With DD-PBE0 on HSE06 geometries, we obtain for the N–vacancy complex (N_O–V_O) in IGZO (InGaZnO4) in P2/m (Ga and Zn ordered in rows, charge 0, spin 1/2, on the O site with 2 Ga and 2 Zn at a mean 1.99 Å and the O site with 2 Ga and 2 Zn at a mean 2.03 Å, about C1 symmetry, nucleus: In with 6 O at 2.16 to 2.24 Å, 4.85 Å from the atom with the most spin) (remark: this charge is never the stable one) a quadrupole coupling eQVzz/h of ¹¹⁵In of 187 MHz and a net spin on the atom (in its Voronoi cell) of 0.002 electrons.

With r2SCAN+rVV10, we obtain for a free-standing (-111) slab of monoclinic (P21/c) HfO2 with 8 cation layers (O → 2 F substitution, 4 per 44 Å² on each side) (remark: not checked against measurements) a mean cation Bader charge in cation layer 1 (counted from the surface, mean of both faces) of 2.73 e, a mean cation Bader charge in cation layer 2 (counted from the surface, mean of both faces) of 2.66 e, a mean cation Bader charge in cation layer 3 (counted from the surface, mean of both faces) of 2.66 e and a mean cation Bader charge in cation layer 4 (counted from the surface, mean of both faces) of 2.66 e.

With HSE06-D3(BJ)//r2SCAN+rVV10, we obtain for the etch step (*O)2SiF2 + CHF3(g) → (*O)SiF3 + *OCHF2 (CHF3 breaking the Si-O back bond) on α-quartz SiO2(0001) with 9.7 F per nm² (1.44 nm² cell) (remark: one edge is a state of the slab's back) a calculated gap of the thin slab with its surface states (before the step) of 7.75 eV, a highest occupied level of the slab (before the step, relative to vacuum) of -10.33 eV, a lowest unoccupied level of the slab (before the step, relative to vacuum) of -2.58 eV, a calculated gap of the thin slab with its surface states (at the transition state) of 4.31 eV and a calculated gap of the thin slab with its surface states (with the products adsorbed) of 7.74 eV.

Calculations on substitutional Pd (Pd_Si) in diamond cubic silicon (energetically preferred configuration in each charge state) with DD-r2SCAN yield a relaxation volume (charge +2, Fermi level at the valence band top) of -0.4 Å³, a relaxation volume (charge +2, Fermi level at the conduction band bottom) of -5.9 Å³, a slope of the formation energy with tensile biaxial strain in the (001) plane (charge +2, Fermi level at the valence band top) of 3 meV/% and a slope of the formation energy with tensile strain under uniaxial stress along [110] (charge +2, Fermi level at the valence band top) of 2 meV/%.

Calculations on diffusion of the pair of substitutional Si and a vacancy on Ti sites along the Σ5 (210)[001] symmetric tilt grain boundary in rock-salt TiN with DFT (PBEsol) (remark: not checked against measurements) yield a migration barrier (along [1-20]) of 3.42 eV.

With rev-vdW-DF2, we obtain for an adlayer of tmm on Ru(0001) (1.02 nm² cell, tmm: trimethylenemethane) a work function (3.9 per nm²) of 4.02 eV and a mean Bader charge per adsorbate (3.9 per nm²) of -0.52 e.

With transition-state theory on HSE06-D3(BJ)//r2SCAN+rVV10, we obtain for the reaction N-[C3H7Cl2Si]* + HfCl4 → N-HfCl3* + [C3H7Cl2Si]Cl at a full inhibitor layer of trichloro(propyl)silane (bound by Si(nPr)Cl3 + H* → SiC3H7Cl2* + HCl; 2.6 per nm²) on a-Si3N4 slab terminated by NH2 (4.3 nm⁻²) and NH (4.3 nm⁻²) (1.16 nm² periodic slab, gas held at 10 Pa) (remark: not checked against measurements; a higher saddle may lie on the way; its edge-sharing tetrahedra may be unusually reactive; one patch of a glass that a learned potential made; the slab has a lower form; with estimated vibrations) a log10 of the rate constant of the reaction from the adsorbed state in s⁻¹ (250 °C) of -15.2.

Calculations on SiHMe3 adsorbed on bare Mo(110) (coverage 0.89 per nm², reacted: split into SiC3H9 (on Mo) and H (on Mo), 1 Si-H bond opened) with vdW-DF2 (remark: the same calculation in r2SCAN+rVV10 missed its lab check; other products may be lower) yield a reactive adsorption energy from the gas (negative if exothermic) of -0.80 eV.

With r2SCAN+rVV10, we obtain for the etch step *WF + *F → WF2(g) (the W is an adatom, and takes F from the terrace) on W(110) with 3.5 F per nm² on its terrace (1.13 nm² cell) (remark: not checked against measurements) a reaction energy (to the adsorbed products, before desorption) of -0.19 eV and a reaction energy (to the adsorbed product in its lowest form found) of -0.24 eV.

With r2SCAN on r2SCAN+rVV10 geometries, we obtain for a freestanding (101)-oriented tetragonal ZrO2 (P42/nmc) thin film with a thickness of 2 cation layers (clean slab, indexed to a 3.6 × 3.6 × 5.2 Å bulk cell) (remark: not checked against measurements) a surface energy (mean of both faces) of 1.18 J/m2, an energy relative to the bulk monoclinic (P21/c) phase of 918.2 meV per cation, an energy of the crystal that it was cut from relative to the bulk monoclinic (P21/c) phase of 79.8 meV per cation and a magnitude of the difference between its faces' vacuum levels of 0.00 eV.

With harmonic transition-state theory on optB88-vdW//rev-vdW-DF2, we obtain for the reaction Ir(acac)(CO)2* + O* → Ir(CO)2* + CH3C(O)2CHC(CH3)O* on Ir(111) (acac: acetylacetonate) (remark: the same calculation in rev-vdW-DF2 missed its lab check on barriers; the path may rise further; only an estimate, as no saddle converged) a log10 of the forward rate constant in s⁻¹ (200 °C, per site at unit coverages) of -7.3, a log10 of the forward rate constant in s⁻¹ (300 °C, per site at unit coverages) of -3.7, a log10 of the forward rate constant in s⁻¹ (400 °C, per site at unit coverages) of -1.2 and a log10 of the backward rate constant in s⁻¹ (300 °C, per site at unit coverages) of 1.8.

Calculations on an O atom (bonded to 2 Ga and 1 Zn; to 2 Ga without the defect; 2.29 Å from the defect) at an O vacancy holding one H (charge +1; as H on metal; the missing O was bonded to 1 Ga and 3 Zn; nearest metals Zn at 1.7 Å, Zn at 1.8 Å, Zn at 2.6 Å, Ga at 3.2 Å and Ga at 3.2 Å) in non-crystalline Ga-Zn oxide of metal composition Ga:Zn = 1:1 with HSE06 on r2SCAN geometries (remark: such values missed their lab check; a learned potential made the glass; includes a lasting rearrangement of the glass) yield a quadrupole coupling C_Q of ¹⁷O of 5.79 MHz.

With RPBE//rev-vdW-DF2, we obtain for the reaction SiH2F2* → SiH2F* + F* on Si-terminated C49-TiSi2(021) (axes a < c < b) (remark: not checked against measurements) a reaction energy (each species adsorbed separately) of -0.47 eV.

Calculations on the open [1-100] step on the (0001) surface of titanium (Ti) in P63/mmc (unreconstructed monolayer-high steps modeled by a (11-24) vicinal slab with 2.9 Å terraces, mean value for the two steps that alternate) with LDA on rescaled PBEsol geometries (remark: the same calculation in r2SCAN+rVV10 missed its lab check) yield a step formation energy per period of 705 meV and a step formation energy per length of 142.1 meV/Å.

Calculations on K adatom on a free-standing 1H-WSe2 monolayer with two neighbouring V_Se2 column vacancies, top and bottom Se missing in each (relaxed adsorption geometry) with r2SCAN+rVV10 (remark: this method missed its lab check) yield a distance from the sheet's mid-plane of 3.35 Å.

Calculations on the reaction OH(surface) + HCl(g) → Cl(surface) + H2O(g) on hydroxylated wurtzite ZnO(0001), with 5.6 bridging OH per nm², after replacing 1.8 OH per nm² by Cl (1.08 nm² cell) with RPBE//r2SCAN+rVV10 (remark: not checked against measurements; a rebuilt layer, which a real surface needn't reach; the polar slab has an unscreened field) yield a mean reaction energy (from zero up to this coverage) of -1.08 eV and a mean reaction energy (from 0.9 per nm² up to this coverage) of -1.04 eV.

Calculations on Si–O bond cleavage in Si(OH)3-OSiH3 (a cluster model of SiO2) by OH⁻ in aqueous solution (3 added explicit waters, c(etchant) = 1 mol/L, along the associative path) with DLPNO-CCSD(T)/CBS//B3LYP-D4 plus ωB97M-V/SMD solvation (remark: this method missed its lab check; the change with temperature is unreliable) yield a log10 of the Eyring rate per bond in s⁻¹ (80 °C, 1 mol/L of etchant) of 4.1.